DFT-LDA gives the (11-20) surface of MnBi (P6₃/mmc) (4.3 Å slab) a net moment of 1.74 μB per atom.
GGA-PBEsol gives a (001)-oriented film of Sr₂FeO₄ (thickness t ≈ 12 Å (ordered-cell indices), Mg substitution at the outermost Sr sites) a net moment of 0.45 μB per atom.
HSE gives a nanosheet of HfVS₄ (C2/m) (1L) a net moment of 0.17 μB per atom.
GGA-PBE gives the (100) surface of TaMn (Cmmm) (8.0 Å slab) a net moment of 0.89 μB per atom.
GGA-PBEsol predicts that the (0001) surface of D019 Fe₃Ga (P6₃/mmc) (6.2 Å slab) has a net moment of 1.71 μB per atom.
AM05 predicts that MnFeTe2 (P-3m1) has a net moment of 1.21 μB per atom.
DFT-LDA predicts that a nanosheet of CrSBr (Pmmn) (1L) has a net moment of 1.00 μB per atom.
r²SCAN gives L21 VMn₂Al (remark: doubtful) a net moment of 0.50 μB per atom. As measured, VMn2Al (Fm-3m) has a saturation moment per atom of 0.5 μB (L2_1 Heusler).
GGA-PBEsol gives the (100) surface of TiVO4 (Cmmm) (12.9 Å film) a net moment of 0.17 μB per atom.
GGA-PBE predicts that L12 Ni₃Mn has a net moment of 1.16 μB per atom. Experiment gives it a saturation moment per atom of 1.1 μB (Cu3Au type, 0 K, ordered).
GGA-PBEsol predicts that MnS₂ (Fd-3m) has a net moment of 0.94 μB per atom.
GGA-PBEsol predicts that the (100) surface of CrMn2Se3 (Immm) (5.6 Å film) has a net moment of 2.07 μB per atom.
HSE gives Na₄Ni₂AlGaF₁₄ (C2/m) (remark: not the ground state) a net moment of 0.18 μB per atom.
DFT-LDA gives the (100) surface of Cu2Sb-type MnAlGe (P4/nmm) (7.7 Å slab) a net moment of 0.86 μB per atom.
GGA-PBE predicts that the (100) surface of Fe5Ni (Cmmm) (6.0 Å film) has a net moment of 2.41 μB per atom.
PBE+rVV10L predicts that SrCaHfRuO₆ (I-4) has a net moment of 0.20 μB per atom.
PW91 gives a (10-10)-oriented film of Ru (approx. thickness 12 Å, Fe instead of the outermost Ru) a net moment of 0.47 μB per atom.
DFT-LDA gives CoAg (R-3m) a net moment of 0.85 μB per atom.
GGA-PBE predicts that WC-type VC has a net moment of 0.23 μB per atom.
GGA-PBEsol predicts that a (001)-oriented film of Fe₂NiO₃ (approximately 13 Å thick) has a net moment of 1.65 μB per atom.
GGA-PBEsol predicts that the (0001) surface of hexagonal Gd₂O₃ (17.3 Å slab) has a net moment of 2.80 μB per atom.
vdW-DF-C09 gives a (110)-oriented film of MnNi₂Si (approximately 8 Å thick) a net moment of 1.02 μB per atom.
GGA-PBE predicts that the (010) surface of La₂NiSnO₆ (P2₁/c) (11.6 Å slab) has a net moment of 0.20 μB per atom.
vdW-DF-cx gives the (110) surface of Co3Ni (P4/mmm) (6.9 Å film) a net moment of 1.46 μB per atom.
r²SCAN predicts that TiBr3 (R-3) has a net moment of 0.25 μB per atom.
GGA-PBE predicts that the (101) surface of L10 NiPt (P4/mmm) (4.3 Å film) has a net moment of 0.59 μB per atom.
SCAN predicts that VMoW2O10 (Cm) has a net moment of 0.18 μB per atom.
GGA-PBE gives a (100)-oriented film of Fe₂Ni₃ (parent-cubic {211} orientation, thickness of about 7 Å, with replacement of the outermost iron by palladium) a net moment of 1.03 μB per atom.
r2SCAN+rVV10 predicts that Zn₂Al₃CrS₈ (R-3m) has a net moment of 0.21 μB per atom.
r2SCAN+rVV10 predicts that a sheet of VCrP2Se8 (C2) (1 layer) has a net moment of 0.42 μB per atom.
GGA-PBEsol gives the (11-20) surface of CoPtNi (P3m1) (6.5 Å slab) a net moment of 1.04 μB per atom.
GGA-PBE gives CaMnSi (P4/nmm) a net moment of 0.66 μB per atom.